First-principles data

Q: What does RPBE on r²SCAN geometries give for the Os_Al defect in PtAl2 (space group Fm-3m, No. 225) (remark: not checked against measurements)?
A: The solution energy (against bulk Os and bulk Al) is 2.59 eV.

Q: What does r²SCAN ΔSCF on r²SCAN+rVV10 geometries give for an F atom (bonded to Si and Ti of the surface) of reacted SF4 (split into S (on Si and Ti), 3 × F (on Ti) and F (on Si and Ti)) on bare TiSi2 (001) substrate (C54 phase) (areal coverage of 0.64 per square nanometer) (remark: not checked against measurements; the thin slab distorts; the surface is metastable, as it has a lower form; other products may be lower)?
A: The core-level F 1s binding-energy shift (relative to F bonded to S in gaseous SF4, a mean over 4 such atoms, after adding the adsorbate-free surface's work function) is -5.02 eV, the initial-state part of the F 1s shift (relative to F bonded to S in gaseous SF4, a mean over 4 such atoms, after adding the adsorbate-free surface's work function) is -1.75 eV and the final-state (screening) part of the F 1s shift (relative to F bonded to S in gaseous SF4, a mean over 4 such atoms, after adding the adsorbate-free surface's work function) is -3.27 eV.

Task: estimate the ωB97M-V//ωB97X-D3(BJ) result for the gas-phase abstraction Pt(CH3)3Cp + H → Pt(CH2)(CH3)2Cp + H2 (remark: this method missed its lab check on transition metals' reaction enthalpies).
Answer: Gibbs energy of reaction at 100 °C and 1 bar -22.3 kJ/mol, Gibbs energy of reaction at 200 °C and 1 bar -25.3 kJ/mol, Gibbs energy of reaction at 300 °C and 1 bar -28.5 kJ/mol and Gibbs energy of reaction at 400 °C and 1 bar -31.8 kJ/mol

Q: What does binary-encounter-Bethe (BEB) theory on G0W0 levels//ωB97X-D3(BJ) give for gaseous SiF2(OMe) (name: difluoro(methoxo)silicon) (remark: not checked against measurements)?
A: The total electron-impact ionization cross section at 10 eV is 0.0205 Å², the total electron-impact ionization cross section at 12 eV is 0.154 Å², the total electron-impact ionization cross section at 15 eV is 0.613 Å², the total electron-impact ionization cross section at 20 eV is 2.09 Å², the total electron-impact ionization cross section at 30 eV is 5.02 Å² and the total electron-impact ionization cross section at 50 eV is 7.94 Å².

Q: What does RPBE//rev-vdW-DF2 give for AlI3* on Al/Ni-terminated NiAl(110) precovered with 7.5 Cl*/nm² (0.94 nm² surface supercell) (remark: the same calculation in rev-vdW-DF2 missed its lab check on clean surfaces; it may split as it lands)?
A: The adsorption energy (negative if bound) is 0.07 eV.

Task: estimate the ωB97M-V/SMD//B3LYP-D4 result for the wet-etch step in which HF in water breaks the In-P bond of the InP cluster model In(OH)2(H2O)-PH2 (2 extra explicit H2O, [etchant] = 1 M, incoming ligand coordinates to the metal first) (remark: this method missed its lab check; includes the metal's uptake of water; the metal may hold too few waters).
Answer: electronic energy of the reactant complex relative to the separated reactants -80.7 kJ/mol, electronic energy of the first transition state relative to the separated reactants (H transfer) 10.2 kJ/mol, electronic energy of the first intermediate relative to the separated reactants (with the bond whole and no new group other than water on the metal) -42.0 kJ/mol, electronic energy of the second transition state relative to the separated reactants (In-F forms and In-O breaks) -12.9 kJ/mol, electronic energy of the second intermediate relative to the separated reactants (with the bond whole and a new group other than water on the metal) -51.5 kJ/mol and electronic energy of the third transition state relative to the separated reactants (In-P breaks) -45.8 kJ/mol

Task: estimate the HSE06 on r²SCAN geometries result for a Ga atom (bonded to 5 O; 3.99 Å from the defect) at an O vacancy (charge +2; the missing O was bonded to 1 In and 2 Ga; nearest metals Ga at 2.5 Å, In at 2.7 Å, In at 3.4 Å, Ga at 3.6 Å and Ga at 3.7 Å) in amorphous In-Ga-O with In:Ga = 1:5 (remark: such values missed their lab check; a learned potential made the glass; includes a lasting rearrangement of the glass).
Answer: quadrupole coupling C_Q of ⁷¹Ga 8.2 MHz

Task: estimate the RPBE//r²SCAN+rVV10 result for the reaction SnI* + F* + SiI4(g) → SnI2* + SiFI3(g) at a top Sn atom (originally bonded to 6 F) on SnF4(001) (1.65 nm² cell) (remark: not checked against measurements; a state may be metastable).
Answer: reaction energy of the ligand's uptake 0.10 eV

Q: What does binary-encounter-Bethe (BEB) theory on G0W0 levels//ωB97X-D3(BJ) give for gaseous In(O2CH)3 (name: tris(formato)indium) (remark: not checked against measurements)?
A: The total electron-impact ionization cross section at 100 eV is 18.6 Å², the total electron-impact ionization cross section at 200 eV is 16.3 Å², the total electron-impact ionization cross section at 500 eV is 10.3 Å² and the total electron-impact ionization cross section at 1000 eV is 6.48 Å².

Task: estimate the HSE06 result for Sc on Hf's site next to Ta on Hf's site in monoclinic HfO2 (space group P21/c) (charge +1, spin 1/2, about C1 symmetry, nucleus: Hf with 7 O at 2.04 to 2.24 Å, 2.24 Å from the atom with the most spin) (remark: the isotropic part lacks core polarization).
Answer: isotropic ¹⁷⁷Hf hyperfine coupling a -14.1 MHz and axial ¹⁷⁷Hf hyperfine coupling b (A∥ = a + 2b) -0.66 MHz

Task: estimate the HSE06 result for the O_As–Se_As center in GaAs (charge +1, spin 1/2, about Cs symmetry, nucleus: As with 4 Ga at 2.43 to 2.46 Å, 6.32 Å from the atom with the most spin) (remark: this charge is never the stable one; the isotropic part lacks core polarization; in a test radical the isotropic part was over 25% off the all-electron value).
Answer: principal ⁷⁵As hyperfine value (smallest in size) 12.5 MHz, principal ⁷⁵As hyperfine value (middle in size) 13.0 MHz and principal ⁷⁵As hyperfine value (largest in size) 26.6 MHz

Task: estimate the HSE06 result for Mg on Si's site next to P on Si's site in beta-Si3N4 (space group P63/m) (charge +1, spin 1, about C1 symmetry).
Answer: net spin on all the Mg atoms 0.00 electrons, net spin on all the N atoms 2.00 electrons, net spin on all the P atoms 0.00 electrons and net spin on all the Si atoms 0.00 electrons